We ran r2SCAN+rVV10 on Rb2Cl13 in P-1 and found that its magnetic moment per atom is 0.00 μB/atom. We ran r2SCAN meta-GGA on MnHC2O3 in P21/c and found that its magnetic moment per atom is 0.00 μB/atom. We ran r2SCAN meta-GGA on ZnMnGa4S8 in P-4 and found that its magnetic moment per atom is 0.00 μB/atom. We ran r2SCAN meta-GGA on CsPdP2O7 in C2 and found that its magnetic moment per atom is 0.00 μB/atom. We ran r2SCAN meta-GGA on Ta2CrSi6 in C222 and found that its magnetic moment per atom is 0.00 μB/atom. When Ti2V2In in I4/mmm is calculated with r2SCAN meta-GGA, the magnetic moment per atom is 0.00 μB/atom. We ran r2SCAN meta-GGA on Hf3NbMn8 in P3m1 and found that its magnetic moment per atom is 0.00 μB/atom. We ran r2SCAN meta-GGA on Rb5F6 in C2/m and found that its magnetic moment per atom is 0.09 μB/atom.